DFT results

Task: estimate the r²SCAN+rVV10 result for nitrogen atom bound to the bare rhenium(0001) surface (coverage of 0.95 nm⁻²).
Answer: shortest N_ads–Re_surf bond distance 1.95 Å